First-principles data

cubic In₂O₃, As-for-O substitution
functional: DFT-HSE06
remark: an unsure finite-size correction; the carriers may be the host's own; a charge may not be stable; the host's gap may be too narrow; not checked against measurements
transition level (7+/5+) above Ev: 0.55 eV
transition level (7+/5+) below Ec: 2.06 eV

interstitial O in a non-crystalline In-Ga-Zn mixed oxide (In:Ga:Zn = 10:1:1 by moles of metal), site hosting a peroxo group at defect charge 0, one O having In neighbors at 2.23 and 2.25 Å, its partner Zn at 1.97 Å and In at 2.26 and 2.41 Å
functional: DFT-r2SCAN
remark: a learned potential made the glass; not checked against measurements, and a related check on crystals missed; one site in one model
transition level (0/2-) above Ev: 0.68 eV

alpha-quartz GeO₂, N-for-O substitution complexed with a N-for-O substitution, lowest-energy configuration for each charge state
functional: DD-r2SCAN
remark: the pair may not be bound; its two charges lie on unlike sites or axes; not checked against measurements
transition level (0/2-) above Ev: 5.55 eV
pressure coefficient of the energy separation from the VBM up to the (0/-2) level: 73 meV/GPa
pressure coefficient of EC − ε(0/-2): -26 meV/GPa

Zn₇MgSe₈ (F-43m, #216), interstitial B, alloy with ordered site occupancies
functional: DD-RSH-CAM
remark: a lower state may be missing; the guest may have taken a host atom's site; this method missed its lab check
transition level (3+/1+) above Ev: 1.53 eV
transition level (3+/1+) below Ec: 1.67 eV

Zn₃MgSe₄ (P-43m, #215), In-for-Mg substitution, alloy with ordered site occupancies
functional: HSE06 + a hydrogenic model with r2SCAN's band mass
remark: the host's gap may be too narrow; this method missed its lab check
donor level (1+/0) above Ev: 2.61 eV
donor level (1+/0) below Ec: 0.03 eV

3C-SiC (F-43m, #216), N-for-C substitution complexed with a Si vacancy, lowest-energy configuration for each charge state
functional: DFT-r2SCAN
remark: the spin is unsure; not checked against measurements
acceptor level (0/1-) above Ev: 1.17 eV
pressure coefficient of the energy separation from the VBM up to the (0/-1) level: -5 meV/GPa
pressure coefficient of EC − ε(0/-1): 2 meV/GPa

Al₈SbAs₇ (F-43m, #216), vanadium-for-Al substitution, ordered alloy, 16e site, 3 As + 1 Sb neighbours at a mean 2.49 Å
functional: DFT-HSE06
remark: less sure for a partly filled d or f shell; this method missed its lab check
acceptor level (0/1-) above Ev: 1.48 eV
acceptor level (0/1-) below Ec: 0.18 eV

zircon-type HfSiO₄, Pt-for-Hf substitution
functional: DD-RSH-CAM
remark: spin-orbit coupling matters here, and is left out; less sure for a partly filled d or f shell
triple acceptor level (2-/3-) above Ev: 6.45 eV
triple acceptor level (2-/3-) below Ec: 2.44 eV
transition level (3-/4-) above Ev: 7.27 eV
transition level (3-/4-) below Ec: 1.63 eV

Al₃InP₄ (P-43m, #215), Mg-for-In substitution, alloy with ordered site occupancies
functional: r2SCAN with HSE06 band edges + a hydrogenic model with r2SCAN's band mass
remark: the host's gap may be too narrow; this method missed its lab check
acceptor level (0/1-) above Ev: 0.14 eV
acceptor level (0/1-) below Ec: 2.26 eV

GaAs, Re-for-Ga substitution, lowest-energy configuration for each charge state
functional: DFT-HSE06
donor level (1+/0) above Ev: 0.29 eV
pressure coefficient of the energy separation from the VBM up to the (+1/0) level: -16 meV/GPa
pressure coefficient of EC − ε(+1/0): 133 meV/GPa

alpha-TeO2 (P41212), Gd on Te's site
functional: DD-RSH-CAM
remark: the host's gap may be too wide; this method missed its lab check; 4f levels left out
triple donor level (3+/2+) above Ev: 0.55 eV
triple donor level (3+/2+) below Ec: 4.42 eV
double donor level (2+/1+) above Ev: 1.40 eV
double donor level (2+/1+) below Ec: 3.57 eV
transition level (1+/1-) above Ev: 1.44 eV
transition level (1+/1-) below Ec: 3.53 eV

Al₇BN₈ (Cm, #8), interstitial Mo, alloy with ordered site occupancies
functional: r2SCAN with HSE06 band edges
remark: a lower state may be missing; less sure for a partly filled d or f shell; a charge may not be stable; the carriers may be the host's own; the host's gap may be too narrow
triple acceptor level (2-/3-) above Ev: 5.06 eV
triple acceptor level (2-/3-) below Ec: 0.03 eV

zinc-blende ZnS, S-on-Zn antisite, lowest-energy configuration for each charge state
functional: DD-r2SCAN
remark: not checked against measurements
acceptor level (0/1-) above Ev: 2.10 eV
pressure coefficient of the energy separation from the VBM up to the (0/-1) level: 8 meV/GPa
pressure coefficient of EC − ε(0/-1): 54 meV/GPa

alpha-Al2O3 (R-3c), Re on Al's site, in its lowest form at each charge
functional: DD-r2SCAN
remark: not checked against measurements
donor level (1+/0) above Ev: 5.84 eV
pressure coefficient of the energy separation from the VBM up to the (+1/0) level: 4 meV/GPa
pressure coefficient of EC − ε(+1/0): 46 meV/GPa

ZrHfO₄ (Pc, #7), C-for-O substitution complexed with interstitial H, on the O sublattice with 2 Hf and 2 Zr neighbours, average bond length 2.19 Å, total magnetization 1 μB for q = 0 and 0 μB for q = -1, in a metastable structure at q = 0
functional: DFT-r2SCAN
remark: one charge is never the lowest (negative U); this method missed its lab check
acceptor level (0/1-) above Ev: 1.79 eV
acceptor level (0/1-) below Ec: 2.68 eV

monoclinic As₂Te₃, vanadium-for-As substitution, at the 4i position with 6 Te nearest neighbours at 2.87 Å on average
functional: DFT-HSE06
remark: spin-orbit coupling matters here, and is left out; less sure for a partly filled d or f shell; this method missed its lab check
acceptor level (0/1-) above Ev: 0.37 eV
acceptor level (0/1-) below Ec: 0.37 eV